Computed values

Task: estimate the RPBE//rev-vdW-DF2 result for the ligand-dissociation step Ir(cyclo[CH2CH2CHCHCH2CHCHCH])* ⟶ Ir* + cyclo[CH2CH2CHCHCH2CHCHCH]* at the Ir(100) surface (remark: DFT didn't follow the whole path).
Answer: E_TS − E_IS, with the adsorbed reactant as initial state 1.43 eV

Q: What does r²SCAN+rVV10//rev-vdW-DF2 give for the reaction SiH3N(C(CH3)(NCH3))(CH3)* → SiH2N(C(CH3)(NCH3))(CH3)* + H* on Co/Si-terminated CoSi2(110) (remark: the same calculation in rev-vdW-DF2 missed its lab check; it probably has a faster way to split)?
A: The E_TS − E_IS, with the adsorbed reactant as initial state is 0.07 eV and the transition-state level on the energy profile, with the gas-phase reactant as zero is -1.15 eV.

Task: estimate the optB88-vdW//rev-vdW-DF2 result for the reaction Ni(iPr-amd)2* → Ni(iPr-amd)* + iPr-amd* on Ni/Si-terminated NiSi(111) precovered with 2.6 H per nm² (1.54 nm² cell, iPr-amd: N,N'-diisopropylacetamidinate) (remark: the same calculation in rev-vdW-DF2 missed its lab check on clean surfaces' barriers; the layer rearranges into a higher form than its reference, and a lower one may exist).
Answer: E_TS − E_IS, with the adsorbed reactant as initial state 0.08 eV

Q: What does rev-vdW-DF2 give for the reaction Ti(N(CH3)2)4* → Ti(CH3NCH2)(N(CH3)2)3* + H* on Si-terminated C54-TiSi2(111) precovered with 5.5 I per nm² (1.82 nm² cell) (remark: this method missed its lab check on clean surfaces' barriers; the barrier may be too high, as the path starts above the reactants' lowest state)?
A: The E_TS − E_IS, with the adsorbed reactant as initial state is 0.76 eV.

Task: estimate the RPBE//rev-vdW-DF2 result for the elementary step H2O* → OH* + H* on Cl-covered Mo(110) with 5.3 preadsorbed Cl atoms per nm² (1.12 nm² cell).
Answer: E_TS − E_IS, with the adsorbed reactant as initial state 0.90 eV, reverse reaction barrier with respect to separately adsorbed products 1.76 eV and ΔΔE_TS (covered − clean, each vs. gas phase) 0.56 eV

Q: What does r²SCAN+rVV10//rev-vdW-DF2 give for the reaction H2O* → OH* + H* on Si-terminated tetragonal WSi2(112) precovered with 14.5 O per nm² (1.24 nm² cell) (remark: the same calculation in rev-vdW-DF2 missed its lab check on clean surfaces' barriers; the surface itself rearranges; the layer rearranges into a higher form than its reference, and a lower one may exist; the layer has a lower arrangement that the search missed; may include a further rebuilding of the surface; only an estimate, as no saddle converged)?
A: The E_TS − E_IS, with the adsorbed reactant as initial state is 1.23 eV.

Task: estimate the optB88-vdW//rev-vdW-DF2 result for RhCl(PF3)2* → RhCl(PF3)* + PF3* on Rh(211) precovered with 5.6 Cl atoms/nm² (1.78 nm² cell) (remark: the same calculation in rev-vdW-DF2 missed its lab check on clean surfaces' barriers; a bond is so stretched that an adsorbate may be little more than its pieces; an adsorbed state may be short-lived; it may split as it lands).
Answer: E_TS − E_IS, with the adsorbed reactant as initial state 0.05 eV

Task: estimate the optB88-vdW//rev-vdW-DF2 result for the reaction Ru(PhEt)(chd)* → Ru(chd)* + PhEt* on Ru(10-11) (PhEt: ethylbenzene, chd: 1,3-cyclohexadiene) (remark: the same calculation in rev-vdW-DF2 missed its lab check; an adsorbed state has a lower form, perhaps behind a barrier; the path may rise further; only an estimate, as no saddle converged).
Answer: E_TS − E_IS, with the adsorbed reactant as initial state 0.80 eV

Q: What does rev-vdW-DF2 give for surface decomposition of CH3O* to HCHO* + H* on the Al termination of NiAl(100) (remark: this method missed its lab check)?
A: The E_TS − E_IS, with the adsorbed reactant as initial state is 1.36 eV.

Task: estimate the RPBE//rev-vdW-DF2 result for the dissociation of adsorbed Al(CH3)Cl into adsorbed AlCl and CH3 on Al-terminated Al3Ta(110) with 9.3 preadsorbed C atoms per nm² (1.4 nm² cell) (remark: the surface itself rearranges; the layer rearranges into a higher form than its reference, and a lower one may exist; an adsorbed state may be short-lived; the layer has a lower arrangement that the search missed; the search may have missed a lower arrangement of the layer; may include a further rebuilding of the surface; only an estimate, as no saddle converged).
Answer: E_TS − E_IS, with the adsorbed reactant as initial state 0.24 eV

Q: What does RPBE//rev-vdW-DF2 give for the reaction Al(N(CH3)2)(Me-amd)* → Al(N(CH3)2)* + Me-amd* on Al/Cu-terminated η2-CuAl(001) (axes b < c < a) (Me-amd: N,N'-dimethylacetamidinate) (remark: the saddle has no imaginary mode on a rigid slab; DFT didn't follow the whole path)?
A: The E_TS − E_IS, with the adsorbed reactant as initial state is 1.21 eV.

Q: What does optB88-vdW//rev-vdW-DF2 give for the reaction Sc(acac)3* → Sc(acac)2* + acac* on Al/Sc-terminated Al3Sc(111) precovered with 4.9 CH3 per nm² (2.03 nm² cell, acac: acetylacetonate) (remark: the same calculation in rev-vdW-DF2 missed its lab check on clean surfaces' barriers; DFT didn't follow the whole path)?
A: The E_TS − E_IS, with the adsorbed reactant as initial state is 0.93 eV and the transition-state level on the energy profile, with the gas-phase reactant as zero is -0.88 eV.

Q: What does RPBE//rev-vdW-DF2 give for PH3(ads) → PH2(ads) + H(ads) on hexagonal MoSi2(10-11) (Si termination)?
A: The E_TS − E_IS, with the adsorbed reactant as initial state is 0.52 eV and the transition-state level on the energy profile, with the gas-phase reactant as zero is 0.08 eV.

Task: estimate the r²SCAN+rVV10//rev-vdW-DF2 result for the reaction Hf(cyclo[CCHCHCHCH])Cp(NH)Cl* → HfCp(NH)Cl* + cyclo[CCHCHCHCH]* on Hf/N-terminated HfN(100) (remark: the same calculation in rev-vdW-DF2 missed its lab check; DFT didn't follow the whole path).
Answer: E_TS − E_IS, with the adsorbed reactant as initial state 0.85 eV

Q: What does optB88-vdW//rev-vdW-DF2 give for the reaction Ru(chd)(CO)3* → Ru(chd)(CO)2* + CO* on Al-terminated RuAl(100) precovered with 14.9 Al per nm² (1.61 nm² cell, chd: 1,3-cyclohexadiene) (remark: the same calculation in rev-vdW-DF2 missed its lab check on clean surfaces' barriers; the surface itself rearranges; the saddle has no imaginary mode on a rigid slab; the layer is metastable)?
A: The E_TS − E_IS, with the adsorbed reactant as initial state is 0.14 eV.

Q: What does r²SCAN+rVV10//rev-vdW-DF2 give for bond scission in SiH3CH3* giving CH3* and SiH3* on the Si-terminated (111) facet of NiSi2 bearing 15.6 Si adatoms per nm² (1.15 nm² cell) (remark: the same calculation in rev-vdW-DF2 missed its lab check on clean surfaces' barriers)?
A: The E_TS − E_IS, with the adsorbed reactant as initial state is 1.86 eV and the transition-state level on the energy profile, with the gas-phase reactant as zero is 1.62 eV.

Q: What does RPBE//rev-vdW-DF2 give for the reaction SiF4* → SiF3* + F* on Ru/Si-terminated CsCl-type RuSi(110) precovered with 3.1 Cl per nm² (0.97 nm² cell) (remark: DFT didn't follow the whole path; the reactant is unbound in this method, so this means little)?
A: The E_TS − E_IS, with the adsorbed reactant as initial state is 1.21 eV.

Q: What does r²SCAN+rVV10//rev-vdW-DF2 give for the reaction CH2NH* → CHNH* + H* on Al/Cu-terminated θ-CuAl2(101) (remark: the same calculation in rev-vdW-DF2 missed its lab check)?
A: The E_TS − E_IS, with the adsorbed reactant as initial state is 1.11 eV and the transition-state level on the energy profile, with the gas-phase reactant as zero is -0.76 eV.

Task: estimate the rev-vdW-DF2 result for the reaction AlH2* → AlH* + H* on Al-terminated D023-ZrAl3(110) (remark: this method missed its lab check).
Answer: E_TS − E_IS, with the adsorbed reactant as initial state 0.26 eV

Q: What does rev-vdW-DF2 give for the reaction AlI2* → AlI* + I* on Al-terminated Ni2Al3(10-11) (remark: this method missed its lab check)?
A: The E_TS − E_IS, with the adsorbed reactant as initial state is 0.12 eV.

Q: What does optB88-vdW//rev-vdW-DF2 give for the reaction Si2Cl6* → SiCl2SiCl3* + Cl* on Si-terminated IrSi(011) (axes b < a < c) precovered with 7.6 Cl per nm² (1.57 nm² cell) (remark: the same calculation in rev-vdW-DF2 missed its lab check on clean surfaces' barriers; the layer rearranges into a higher form than its reference, and a lower one may exist)?
A: The E_TS − E_IS, with the adsorbed reactant as initial state is 2.61 eV, the transition-state level on the energy profile, with the gas-phase reactant as zero is 2.00 eV and the ΔΔE_TS (covered − clean, each vs. gas phase) is 2.01 eV.

Task: estimate the rev-vdW-DF2 result for the reaction SiBrCl* → SiCl* + Br* on Si-terminated ZrSi2(021) (axes c < a < b) (remark: this method missed its lab check).
Answer: E_TS − E_IS, with the adsorbed reactant as initial state 0.25 eV

Q: What does RPBE//rev-vdW-DF2 give for the reaction Si3H8* → SiH3SiH2* + SiH3* on Si-terminated MnP-type RhSi(011) (b < a < c) with 12.6 Si per nm² preadsorbed (1.58 nm² cell) (remark: the search may have missed a lower arrangement of the layer; the reactant is unbound in this method, so this means little)?
A: The E_TS − E_IS, with the adsorbed reactant as initial state is 0.96 eV.

Q: What does RPBE//rev-vdW-DF2 give for the reaction SiHCl3* → SiHCl2* + Cl* on Si-terminated TaSi2(10-12) precovered with 7.9 CH3 per nm² (1.53 nm² cell) (remark: the surface itself rearranges; the layer has a lower arrangement that the search missed; the barrier may be too high, as the path starts above the reactants' lowest state; the layer rearranges into a higher form than its reference, and a lower one may exist; the barrier may be too low, as DFT didn't follow the whole path; the reactant is unbound in this method, so this means little)?
A: The E_TS − E_IS, with the adsorbed reactant as initial state is 2.35 eV.

Q: What does RPBE//rev-vdW-DF2 give for the dissociation of adsorbed Ta(CH3)Cl2 to adsorbed TaCl2 and CH3 on N-terminated ε-TaN(10-11)?
A: The E_TS − E_IS, with the adsorbed reactant as initial state is 0.99 eV.

Q: What does RPBE//rev-vdW-DF2 give for bond cleavage in Al(CH3)2Cl* yielding Al(CH3)2* and Cl* on the Al/Ir-terminated (110) facet of IrAl decorated with Ir adatoms at 15.6 nm⁻² (1.02 nm² cell) (remark: a bond is so stretched that an adsorbate may be little more than its pieces; an adsorbed state may be short-lived; it may split as it lands; the barrier may be far too high, as the path may not begin at the reactant's lowest pose)?
A: The E_TS − E_IS, with the adsorbed reactant as initial state is 0.27 eV.